Simulation summary

Compound, Space group, System, Theory, Remark, Migration barrier within the (001) plane [eV], 3D migration barrier [eV], "Formation energy of the highest transition state for Rh migration, referenced to bulk Rh [eV]"
Nb2N, No. 162, Rh_i diffusion, optB86b-vdW on r2SCAN geometries, "not checked against measurements; a lower, disordered structure isn't counted", 0.66, 1.85, 5.79